Simulation summary

Task: estimate the r²SCAN+rVV10 shifted to the HSE06 gap result for AgZn2Cl5 [Cmcm].
Answer: onset of direct absorption at 1 per μm 4.72 eV, computed onset above band gap 0.20 eV, onset of direct absorption at 10 per μm 5.87 eV, direct absorption at 589 nm 0.00 per μm and efficiency of an ideal solar cell 0.5 μm thick by direct absorption 0.0 %